Simulation summary

When NaCl-type zirconium monoarsenide (at the r2SCAN equilibrium geometry) is calculated with LAK + Boltzmann transport with a constant relaxation time (remark: the same calculation in r2SCAN missed its lab check on Hall coefficients for a constant mean free path; the lattice has imaginary phonons at 295 K in one or more functionals), the ordinary weak-field Hall coefficient at 295 K (negative if electron-like) is -2.25 ×10⁻¹⁰ m³/C.
We ran r²SCAN+rVV10 on a wurtzite-type GaN(0001) capacitor with Ta-terminated TaC(111) electrodes at zero bias (slab spanning 8 cation planes, NaCl-structure TaC constrained to the film's in-plane lattice, one domain) (remark: the same calculation in HSE06 missed its lab check; an interface reacted; a band edge is near the Fermi level in r2SCAN+rVV10, so carriers may spill into the film; in GaN, electron barriers came out too high and hole barriers too low) and found that its electron barrier (interface that the polarization points away from) is 0.50 eV, its electron barrier (interface that the polarization points toward) is 0.19 eV, its hole barrier (interface that the polarization points away from) is 1.83 eV and its hole barrier (interface that the polarization points toward) is 2.14 eV.
We ran scalar-relativistic r²SCAN on the V–Ge pair (neutral atoms, isolated) (unrestricted formalism, lowest electronic state obtained) and found that its net number of unpaired spins (1.2 Å apart) is 3, its net number of unpaired spins (1.3 Å apart) is 3, its net number of unpaired spins (1.4 Å apart) is 3, its net number of unpaired spins (1.5 Å apart) is 3 and its net number of unpaired spins (1.6 Å apart) is 3.
We ran B2GP-PLYP-D3(BJ)//ωB97X-D3(BJ) on the reaction BH$_{2}$(OH$_{2}$)(g) + e⁻ → BH(OH$_{2}$)⁻(g, weakly bound fragment complex) + H(g) (remark: not checked against measurements; the neutral has a lower form) and found that its thermochemical threshold energy at 0 K is 0.04 eV.
We ran r²SCAN+rVV10 on the reaction Si-C + NH3 → Si-NH2 + H-C of one molecule with one Si-C bond in hybrid organosilica glass (SiCOH) with CH$_{2}$ substituted for one in four bridging oxygens (simulation cell Si$_{32}$C$_{16}$O$_{48}$H$_{32}$) (for one 1.88 Å Si–C bond selected for low transition-state energy, attacked Si coordinated by 1 O and 3 C, leaving C by 2 H and 2 Si, at 103°, 112° and 120° to the breaking bond) (remark: the glass is a bond-switching model) and found that its zero-point correction to the energy of the molecule beside the bond before it reacts (relative to the free gas and the empty glass) is 0.14 eV, its zero-point correction to the transition-state energy (relative to the free gas and the empty glass) is 0.03 eV and its zero-point correction to the reaction energy (from the free gas and the empty glass) is 0.08 eV.
When (Sc, F) co-substituted perovskite SrTiO$_{3}$ (1 Sc on Ti sites and 1 F on O sites per 4 formula units) (minimum-energy configuration among those examined, symmetry P1, at zero applied stress) is calculated with r²SCAN+rVV10 (remark: not checked against measurements), the share of O in the valence band edge is 0.97 and the share of Ti in the conduction band edge is 0.93.
When the N-Si pair (NO–SiGa) in InGaZnO$_{4}$ (indium gallium zinc oxide) (P2/m, no. 10) (Ga and Zn ordered in rows, charge +1, C1 symmetry, local vibrational mode: the highest of 4, mainly a stretch of O-Si) is calculated with r2SCAN (remark: its lab check passed, but had no case like this), the harmonic wavenumber is 885 cm-1, the harmonic wavenumber (³⁰Si in place of ²⁸Si at the defect's Si) is 873 cm-1 and the harmonic wavenumber (¹⁸O in place of ¹⁶O at an O 1.64 Å from the defect's Si) is 863 cm-1.
When Cu_3 on F-terminated Si(100)-(2×1), one F per dimer atom (lowest-energy motif found, surface reactions not excluded) is calculated with PBEsol (remark: the same calculation in r2SCAN+rVV10 missed its lab check; an atom lies within the surface; it reacts with the surface, and a lower structure may well be missing), the energy per atom relative to the bulk metal is 1.14 eV and the binding energy per atom against free atoms (positive if bound) is 2.93 eV.
When gaseous YMeCl2 (name: dichloro(methyl)yttrium) is calculated with binary-encounter-Bethe (BEB) theory on Hartree-Fock orbitals with an ωB97M-V threshold (remark: not checked against measurements; Hartree-Fock's electronic state may differ from DFT's), the electron-impact ionization rate coefficient (Maxwellian electrons, kT = 2 eV) is 3.3e-16 m³/s, the electron-impact ionization rate coefficient (Maxwellian electrons, kT = 3 eV) is 2.9e-15 m³/s, the electron-impact ionization rate coefficient (Maxwellian electrons, kT = 5 eV) is 1.9e-14 m³/s and the electron-impact ionization rate coefficient (Maxwellian electrons, kT = 10 eV) is 1e-13 m³/s.
When the gas-phase oxidative addition Ir(EtCp) + CH4 → IrH(EtCp)(CH3) is calculated with transition-state theory with Eckart tunneling on CCSD(T)//ωB97X-D3(BJ) (remark: the same calculation in ωB97M-V missed its lab check on rates; needs a change of spin, so may be far slower; overstated, as the saddle lies below the reactants; may be far slower at low pressure; strong spin-orbit coupling is left out; its basis overbinds saddles with such heavy atoms, so the barrier is probably too low), the log10 of the rate constant in cm³ molecule⁻¹ s⁻¹ (100 °C, singlet path, high-pressure limit) is -9.2, the log10 of the rate constant in cm³ molecule⁻¹ s⁻¹ (200 °C, singlet path, high-pressure limit) is -9.2, the log10 of the rate constant in cm³ molecule⁻¹ s⁻¹ (300 °C, singlet path, high-pressure limit) is -9.2 and the log10 of the rate constant in cm³ molecule⁻¹ s⁻¹ (400 °C, singlet path, high-pressure limit) is -9.2.
We ran r²SCAN+rVV10 on a top Al atom (originally bonded to 3 O) carrying 3 hfac (the surface has 3 H on its O atoms) on bare a-Al$_{2}$O$_{3}$ slab (cell area 1.11 nm²) (remark: a state may be metastable; crowded by its periodic images; one patch of a glass that a learned potential made) and found that its Bader charge of the Al atom is 2.62 e, its total Bader charge of the ligands is -2.73 e, its outward displacement of the Al atom is 2.02 Å, its length of the Al atom's shortest bond to the surface is 1.84 Å and its number of the Al atom's remaining bonds to the surface is 2.
When an O vacancy with added F near the interface of Al2O3 on Al0.25Ga0.75N(0001) (0.8 Å from the Ga-face Al$_{0.25}$Ga$_{0.75}$N (0001) interface (interface 1) into the amorphous Al$_{2}$O$_{3}$) is calculated with HSE06 (remark: one site in one model), the net spin moment (charge state +1) is 0.00 μB, the length of the F atom's shortest bond, to Al (charge state +1) is 1.9 Å and the intrinsic atomic orbital (IAO) charge of the F atom (charge state +1) is -0.44 e.